| Crystal | Space group | Functional | Change in cohesive energy on going from DFT to auxiliary-field QMC [eV atom⁻¹] |
|---|---|---|---|
| trigonal BiGeSbO₆ | P312 | AFQMC on cohesion (against r2SCAN) | 0.03 |
| monoclinic Li₄Ca₂MgSi₂N₆ | C2/m | AFQMC on cohesion (against r2SCAN) | 0.00 |
| rhombohedral Y₂SnSe₄ | R3̄m | AFQMC on cohesion (against r2SCAN+rVV10) | -0.06 |